Computed values

RPBE//rev-vdW-DF2 predicts that the dissociation of adsorbed AlF₃ into adsorbed AlF₂ and F on the Al/Ni-terminated NiAl(110) surface (remark: this method puts whole depositions too far uphill) has a reaction energy (each species adsorbed separately) of 0.62 eV. r²SCAN+rVV10 gives one NH3 molecule in amorphous SiO2 of ordinary density, built by bond switching (at one cell's bottleneck, in a ring of 8 Si and 8 O atoms, centred 1.9 Å from the nearest atom of the undisturbed glass, closest contact N to Si 2.04 Å, at the transition state) (remark: the glass is a bond-switching model) a harmonic wavenumber of the guest with the glass held still (7th highest mode) of 800 cm-1, a harmonic wavenumber of the guest with the glass held still (8th highest mode) of 680 cm-1, a harmonic wavenumber of the guest with the glass held still (9th highest mode) of 370 cm-1, a harmonic wavenumber of the guest with the glass held still (10th highest mode) of 300 cm-1 and a harmonic wavenumber of the guest with the glass held still (11th highest mode) of 170 cm-1. DFT-PBEsol gives D022 NbAl₃ [I4/mmm] (tetragonal D0_22-ordered, space group I4/mmm (No. 139)) (remark: not checked against measurements) a squared Drude plasma energy (along a) of 2.68 eV² and a squared Drude plasma energy (along c) of 3.24 eV². r²SCAN-D4//ωB97X-D3(BJ) predicts that the gas-phase dissociative ionization e⁻ + SiH3(OEt) → SiH2(OEt) + H⁺ + 2 e⁻ (remark: not checked against measurements) has a thermochemical threshold energy at 0 K of 17.33 eV. DFT-r2SCAN predicts that an O atom (neighbours Ga at 1.86 Å (which has 3 O), In at 2.10 Å (6 O), In at 2.25 Å (6 O); 2.81 Å from the defect) at interstitial H (charge -1; as H on metal; nearest metals Ga at 1.6 Å, Zn at 2.9 Å, Ga at 3.2 Å, In at 3.2 Å and Ga at 3.3 Å) in amorphous InGaZnO4 (remark: such values missed their lab check; a learned potential made the glass; usually not the lowest form at this charge) has a quadrupole coupling C_Q of ¹⁷O of 5.26 MHz and a field-gradient asymmetry η of 0.32. r²SCAN+rVV10//rev-vdW-DF2 predicts that scission of surface-bound CCC(C)CCHCO into surface-bound CHCC(C)CC and CO on Ru(101̄1) (remark: the same calculation in rev-vdW-DF2 missed its lab check) has an activation barrier from the adsorbed reactant of 0.76 eV. HSE06 ΔSCF on r²SCAN geometries predicts that La on Zr's site in HfZrO4 [Pc] (polar orthorhombic phase, Hf and Zr in alternate (001) planes, charge -1, atom: Zr with 7 O at 1.98 to 2.30 Å, 3.8 Å from the defect) (remark: such values missed their lab check, which had only other elements) has a core-level Zr 3d binding-energy shift (relative to the perfect crystal) of -0.29 eV. PBEsol ΔSCF on r²SCAN+rVV10 geometries predicts that a Cl atom (bonded to 3 Rh of the surface) of reacted SiCl4 (split into Cl3Si (on Rh) and Cl (on Rh)) on uncovered (111) face of rhodium (adsorbed at an areal density of 1.01/nm²) (remark: its lab check passed, but had no case like this; other products may be lower) has a core-level Cl 2p3/2 binding energy (from the Fermi level, calibrated to one measured line) of 198.77 eV. DD-PBE0 on HSE06 geometries predicts that the point defect N_Ga in GaN (charge -1, spin 1/2, about Cs symmetry, nucleus: Ga with 4 N at 1.91 to 1.98 Å, 3.0 Å from the atom with the most spin, mean of 2 alike) has a quadrupole coupling eQVzz/h of ⁶⁹Ga of 15.2 MHz and a net spin on the atom (in its Voronoi cell) of 0.011 electrons. r²SCAN+rVV10 gives a polar o-phase (Pca21) HfO₂ (111) film with 3 layers of metal ions and vacuum on both sides (c-axis polarization, 1×2 surface periodicity, positive face gaining and negative face losing 1 O²⁻ per 90 Å²) (remark: not checked against measurements) a surface energy (mean of both faces) of 1.69 J/m², an energy relative to the bulk monoclinic (P21/c) phase of 832.3 meV per cation, an energy of the crystal that it was cut from relative to the bulk monoclinic (P21/c) phase of 44.8 meV per cation, an energy change from the bare film (per pair of charges put on the faces, negative if favorable) of 0.070 eV, a vacuum level at the polarization's positive face minus that at its negative face of 0.21 eV and a change in ionisation energy from the bare film (from the bulk band edge, mean of both faces) of -0.04 eV. DFT (LDA) predicts that Sc-doped rocksalt ZnO with Sc on 4.17% of cation sites and charge-compensating cation vacancies on 2.08% (relaxed lattice parameters and positions (zero stress), one Zn₄₅Sc₂O₄₈ SQS, no configurational averaging) has a lattice constant a of 4.217 Å. RPBE + transition-state theory with a kT/h prefactor gives a Si dangling bond (backed by three Si, a model of the Pb1 centre) near the interface of Si₄O₅N₂ on a Si(001) substrate (1.0 Å into the Si from interface 2, total charge 0, reaction: Si-H + H′2 → Si-H′ + HH′) (remark: one path at one site in one model; an end point may not be fully relaxed; the same calculation in HSE06 missed its lab check) a log10 of the zero-point-corrected forward rate per second (at 125 °C) of -24.2, a log10 of the zero-point-corrected forward rate per second (at 400 °C) of -8.8, a log10 of the zero-point-corrected reverse rate per second (at 125 °C) of -24.3 and a log10 of the zero-point-corrected reverse rate per second (at 400 °C) of -8.9. DFT-r2SCAN predicts that an O vacancy near the interface of SiO2 on Si(001) under 1.5% biaxial compression (a-SiO₂ side, 2.7 Å from interface 1, site with 2 Si nearest neighbors) (remark: one site in one model; shallow levels aren't counted) has a stable charge across the gap of Si of 0.00 e. transition-state theory on r²SCAN+rVV10 gives the reaction MoO2Cl* + H2 → MoHO2* + HCl on amorphous Ta2O5 with 4.7 OH per nm², carrying the product of O-H* + MoO2Cl2 → O-MoO2Cl* + HCl (1.27 nm² cell, gas at 10 Pa) (remark: not checked against measurements; one patch of a glass that a learned potential made; the precursor's own reaction is doubtful; the reference surface relaxed to a lower form; the slab has a lower form) a Arrhenius activation energy of the reaction from the adsorbed state (250 °C) of 1.32 eV, a log10 of the prefactor of the reaction from the adsorbed state in s⁻¹ (250 °C) of 10.1, a log10 of the rate constant of the reaction from the adsorbed state in s⁻¹ (250 °C) of -2.6, a log10 of the reverse rate constant in s⁻¹ (250 °C) of 10.2, a Arrhenius activation energy of desorption of the gaseous product (250 °C) of 0.35 eV and a log10 of the prefactor of desorption of the gaseous product in s⁻¹ (250 °C) of 15.1. HSE06 (partly with r²SCAN force constants) + T-matrix and Boltzmann transport predicts that H on N's site in wurtzite AlN [P63mc] (charge +2, no free-carrier scattering, 1e20 defects/cm³, averaged over directions) (remark: the same calculation in r2SCAN missed its lab check on dopants that give free carriers; the defect's scattering is probably a little low) has a reduction of the lattice thermal conductivity at 300 K of 52 % and an added thermal resistivity at 300 K of 3.2 m K/kW. B2GP-PLYP-D3(BJ)//ωB97X-D3(BJ) gives the ZrF₂Cl + F channel of gas-phase ZrF₃Cl dissociation (remark: not checked against measurements) a bond dissociation energy at 0 K of 6.63 eV. r²SCAN-D4//ωB97X-D3(BJ) gives the gas-phase dissociation Mo(NtBu)2Me → Mo(NtBu)2 + CH3 (remark: not checked against measurements; a ground state's spin is unsure) a bond dissociation energy at 0 K of 2.81 eV. r²SCAN+rVV10 gives the etch step PF3(g) → F (on 2 Mg) + PF2 (on 2 Mg and 1 O) (PF3 breaking its P-F bond) on pristine MgO(100) (1.41 nm² supercell) (remark: the product is barely a minimum) a change in the cell's outward dipole (with the products adsorbed, from the surface before the step) of -0.45 e Å. r²SCAN+rVV10 gives a C atom (bonded to 2 C; one of 2 alike) of gaseous 3-hexyne (in the isolated-molecule limit) a shortest bond length C-C of 1.21 Å and a longest bond length C-C of 1.45 Å. r²SCAN+rVV10//rev-vdW-DF2 predicts that Ti(HCl)(NH)Cl₂ on N/Ti-terminated TiN(100) (remark: the same calculation in rev-vdW-DF2 missed its lab check; some starts fell apart, so it may be short-lived) has a formation energy (against Ti(s), HCl(g), NH3(g) and H2(g)) of -6.13 eV. B2GP-PLYP-D3(BJ)//ωB97X-D3(BJ) gives the gas-phase ion-pair formation e⁻ + SiH3(NsBu2) → SiH2(NsBu2)⁺ + H⁻ + e⁻ (remark: not checked against measurements) a thermochemical threshold energy at 0 K of 9.03 eV. DFT-r2SCAN gives an O atom (bonded to 2 Ga and 1 Zn; 3.61 Å from the defect) at an O vacancy (charge +2; the missing O was bonded to 2 Ga and 1 Zn; nearest metals Ga at 2.0 Å, Zn at 2.4 Å, Ga at 2.9 Å, Ga at 3.0 Å and Ga at 3.1 Å) in Ga-Zn-O in the amorphous phase (Ga:Zn at. ratio 5:1) (remark: not checked against measurements; a learned potential made the glass; includes a lasting rearrangement of the glass; without the cell's charged background, about 0.2 eV higher per unit of positive charge; with the core hole its sign may differ) an initial-state O 1s binding-energy shift (relative to its element's mean in the defect-free film) of 0.33 eV and an initial-state O 1s binding-energy shift (relative to the same atom without the defect) of -0.01 eV. r²SCAN + dilute-defect thermodynamics predicts that the point defect Si_Hf in HfSi [Pnma] (most stable configuration found) (remark: not checked against measurements) has an effective (Arrhenius) formation energy at 300 °C (stoichiometric crystal) of 3.46 eV, an effective (Arrhenius) formation energy at 300 °C (0.2 at.% excess Hf) of 7.97 eV and an effective (Arrhenius) formation energy at 300 °C (0.2 at.% excess Si) of 0.00 eV. rev-vdW-DF2 predicts that the reaction MoCp(CO)* → Mo(Cp)* + CO* on Mo(321) (remark: the barrier may be far too high, as the path may not begin at the reactant's lowest pose) has a Mo-C distance in the transition state (breaking bond) of 2.83 Å, a magnitude of the transition state's imaginary frequency (rigid slab) of 94 cm-1, a net Bader charge on the adsorbate in the transition state of -2.18 e and a zero-point correction to the forward barrier of -0.20 eV. ωB97M-V/SMD//B3LYP-D4 predicts that the aqueous-phase hydrolysis of the Si-O linkage by water in the Si(OH)F₂-OSi(OH)₃ cluster representing SiO₂ (3 additional explicit water molecules, pure water, associative mechanism) (remark: this method missed its lab check) has a Gibbs energy of the third intermediate relative to the separated reactants (adduct, 25 °C) of 31.3 kJ/mol, a Gibbs energy of the fourth transition state relative to the separated reactants (Si-O breaks, 25 °C) of 34.1 kJ/mol and a Gibbs energy of the product complex relative to the separated reactants (25 °C) of 12.9 kJ/mol. collision-limit rate theory on ωB97M-V//ωB97X-D3(BJ) gives the gas-phase oxidative addition CoCp(CO) + HI → CoHCpI(CO) (remark: this method missed its lab check on rates; no saddle was found, and the real rate may be far lower; needs a change of spin, so may be far slower; may be far slower at low pressure) a log10 of an upper bound on the rate constant in cm³ molecule⁻¹ s⁻¹ (100 °C, singlet path, high-pressure limit) of -9.6, a log10 of an upper bound on the rate constant in cm³ molecule⁻¹ s⁻¹ (200 °C, singlet path, high-pressure limit) of -9.5, a log10 of an upper bound on the rate constant in cm³ molecule⁻¹ s⁻¹ (300 °C, singlet path, high-pressure limit) of -9.5 and a log10 of an upper bound on the rate constant in cm³ molecule⁻¹ s⁻¹ (400 °C, singlet path, high-pressure limit) of -9.5. r²SCAN on r²SCAN+rVV10 geometries gives the reaction B-O + NH3 → B-NH2 + H-O of one molecule with one B-O bond in borosilicate glass (Si₃₀B₈O₇₂ model, Si:B = 15:4) (one representative 1.36 Å B–O bond in a 145° B–O–Si linkage, with 3 O ligands on the attacked B and 1 B and 1 Si on the leaving O) (remark: barely checked against measurements; the glass is a bond-switching model; other bonds change too; probably about 0.2 eV too low, to judge by coupled cluster on molecules; includes the molecule's move from another atom, where it may react more easily) an activation barrier (from the molecule's lowest state beside the bond) of 1.82 eV. rev-vdW-DF2//r²SCAN+rVV10 gives Hf(NMe2)4 adsorbed on hydroxylated β-Ga2O3(010), with 5.8 terminal OH and 5.8 bridging OH per nm² (coverage 0.73 per nm², reacted: HfC8H26N4 (with H2 from the surface, on O)) (remark: not checked against measurements; other products may be lower) a reactive adsorption energy from the gas (negative if exothermic) of -2.82 eV. ωB97M-V//ωB97X-D3(BJ) predicts that gaseous TaCl2(NMe2) (name: dichloro(dimethylamido)tantalum) (remark: a ground state's spin is unsure) has a Ta 5d share of the extra electron's orbital in the relaxed anion of 53 %, a Ta 6s share of the extra electron's orbital in the relaxed anion of 40 %, a share of the extra electron's orbital in the relaxed anion that lies outside the free atoms' occupied shells of 5 % and a root-mean-square radius of the extra electron's orbital in the relaxed anion of 2.0 Å. HSE06+rVV10 on r²SCAN+rVV10 geometries gives one Co atom on defect-free freestanding single-layer 1T-PtS₂ (remark: not checked against measurements; a trap on the path costs more to leave) a barrier to pass through the sheet from where it lands of 1.79 eV. r²SCAN+rVV10 gives antipolar orthorhombic (Pbca) ZrO2 with Al on 6.25% of the cation sites and F on 3.12% of the anion sites (stress-free, one quasi-random Zr30Al2O62F2 cell) a volume per cation site of 33.28 Å³. r²SCAN+rVV10 gives rutile-type TiO₂ with 1 Al and 1 Ta substituted on the Ti sublattice per 8-formula-unit cell (fully strained (110) epilayer on MoO₂, lowest-energy configuration sampled, SG Cm) (remark: not checked against measurements; for one orientation of the dopants) a mean bond length of Ti of 1.921 Å, a shortest bond of Ti of 1.813 Å, an effective coordination number of Ti of 5.5, a largest displacement of Ti from its ideal site of 0.26 Å, a mean bond length of Al of 1.864 Å and a shortest bond of Al of 1.851 Å.